Task: estimate the DFT-PBE result for trigonal CdHgSe3Zn (P3m1, no. 156).
Answer: C44 14.50 GPa, ν (Hill average) 0.341, longitudinal sound speed in the polycrystalline material 3.361 km/s, v_t (polycrystal) 1.650 km/s and Debye temperature (elastic) 181.7 K

Task: estimate the DFT-PBEsol result for Au (Fm-3m).
Answer: C44 38.22 GPa
Measurements on it find a C44 of 42.4 GPa (cubic, 298 K).

Task: estimate the DFT-r2SCAN result for Cu.
Answer: C44 91.54 GPa
Experimentally, it has a C44 of 75.7 GPa (single crystal, 298 K).

Q: What does SevenNet-0 (machine-learned potential) give for tetragonal Ba3O9Sn2Ta (P4/mmm, no. 123)?
A: The C44 is 70.02 GPa.

Task: estimate the DFT-PBE result for cubic Ag2MgSc (Fm-3m, no. 225).
Answer: C44 42.53 GPa, ν (Hill average) 0.331, longitudinal sound speed in the polycrystalline material 4.247 km/s, v_t (polycrystal) 2.133 km/s and Debye temperature (elastic) 265.4 K

Task: estimate the PET-MAD-S 1.6 (machine-learned potential) result for trigonal AlGaLaSb3 (P3m1, no. 156).
Answer: C44 11.87 GPa

Task: estimate the PET-OMat-S (machine-learned potential) result for tetragonal CoIrRu (I4mm, no. 107).
Answer: C44 212.1 GPa, ν (Hill average) 0.220, longitudinal sound speed in the polycrystalline material 5.631 km/s, v_t (polycrystal) 3.376 km/s and Debye temperature (elastic) 472.3 K

Task: estimate the MACE-MPA-0 (machine-learned potential) result for trigonal InN2Sc (P3m1, no. 156).
Answer: C44 83.74 GPa, ν (Hill average) 0.250, longitudinal sound speed in the polycrystalline material 6.927 km/s, v_t (polycrystal) 3.999 km/s and Debye temperature (elastic) 573.3 K

Q: What does SevenNet-l3i5 (machine-learned potential) give for trigonal Co2IrSi6 (P-3m1, no. 164)?
A: The C44 is 29.50 GPa, the ν (Hill average) is 0.443, the longitudinal sound speed in the polycrystalline material is 5.423 km/s, the v_t (polycrystal) is 1.733 km/s and the Debye temperature (elastic) is 245.9 K.

Task: estimate the PET-OMAD-S (machine-learned potential) result for rhombohedral NbSi2Ta (R-3m, no. 166).
Answer: C44 101.7 GPa, ν (Hill average) 0.354, longitudinal sound speed in the polycrystalline material 5.270 km/s, v_t (polycrystal) 2.505 km/s and Debye temperature (elastic) 329.0 K

Task: estimate the Stillinger-Weber (force field) result for CdZn3Se2Te2 (P-4m2).
Answer: C44 29.88 GPa

Task: estimate the PET-OMat-S (machine-learned potential) result for rhombohedral BiFe2O6Ti (R3, no. 146) (remark: not the ground state).
Answer: C44 23.45 GPa

Q: What does SevenNet-0 (machine-learned potential) give for rhombohedral Hf2N5TaTi2 (R3m, no. 160)?
A: The C44 is 145.5 GPa, the ν (Hill average) is 0.357, the longitudinal sound speed in the polycrystalline material is 6.065 km/s, the v_t (polycrystal) is 2.860 km/s and the Debye temperature (elastic) is 435.1 K.

Task: estimate the SevenNet-l3i5 (machine-learned potential) result for hexagonal MoN3W2 (P-6m2, no. 187).
Answer: C44 69.74 GPa, ν (Hill average) 0.380, longitudinal sound speed in the polycrystalline material 6.146 km/s, v_t (polycrystal) 2.708 km/s and Debye temperature (elastic) 417.0 K

Q: What does PET-OMAD-S (machine-learned potential) give for Ge3C2Si (P63/mmc)?
A: The C44 is 38.81 GPa, the ν (Hill average) is 0.255, the longitudinal sound speed in the polycrystalline material is 5.489 km/s, the v_t (polycrystal) is 3.147 km/s and the Debye temperature (elastic) is 445.4 K.

Task: estimate the DFT-PBEsol result for trigonal AlGaIn2O4 (P-3m1, no. 164).
Answer: C44 51.54 GPa